Calculated properties

Q: What does DFT-HSE06 give for MnAt$_{2}$ (space group P$\bar{3}$m1)?
A: The computed energy band gap of an isolated layer is 3.29 eV.

Task: estimate the DFT-HSE06 result for the α-copper pyrovanadate (110) surface (top layer 3 O (out of CuVO$_{4}$), then CuVO (out of CuVO$_{4}$) and V, from the bulk band edges).
Answer: ionization potential (IP) 8.83 eV